Computed values

[r2SCAN+U] Fe2(SO4)3 (R-3): total magnetic moment per atom = 0.00 μB/atom
[HSE06] rhodium diarsenide (RhAs2) (P21/c, No. 14): total magnetic moment per atom = 0.00 μB/atom
[HSE06] CaSiTeO6 (P312, No. 149): total magnetic moment per atom = 0.00 μB/atom
[r2SCAN] CeHf3N4 (R-3m): total magnetic moment per atom = 0.00 μB/atom
[r2SCAN+rVV10] Mg3TeSe2 (Cc, No. 9): total magnetic moment per atom = 0.00 μB/atom
[r2SCAN] Dy3NiSn3 (Imm2, No. 44) (remark: 4f moments left out): total magnetic moment per atom = 0.00 μB/atom
[HSEsol] BaAg4Te3 (Cmcm, No. 63): total magnetic moment per atom = 0.00 μB/atom
[r2SCAN] InAsTe3 (P21/c, No. 14): total magnetic moment per atom = 0.00 μB/atom
[r2SCAN] Sr2InTaO6 (P21/c): total magnetic moment per atom = 0.00 μB/atom
[r2SCAN] K3LiAu8 (R3m, No. 160): total magnetic moment per atom = 0.00 μB/atom
[r2SCAN] SrMg2Zn3 (P6/mmm, No. 191): total magnetic moment per atom = 0.00 μB/atom
[HSE06] ErBiO3 (Pnma, No. 62) (remark: 4f moments left out): total magnetic moment per atom = 0.00 μB/atom